First-principles data

According to PBEsol ΔSCF on HSE06 geometries, a Zr atom (bonded to 6 O at 1.94 to 2.64 Å; 2.1 Å from the defect's centre; 4.6 Å into the amorphous ZrO2 from the interface) at an O vacancy (charge +1; spin moment 1 μB; 5.7 Å into the amorphous ZrO2 from the interface) in a stack of amorphous ZrO2 on amorphous Al2O3 (remark: atoms' shifts narrowly missed their lab check; one small model of the interface) has a Zr 3d ΔBE (initial-state part, ref. mean BE inside a-ZrO2 without the defect) of -0.02 eV.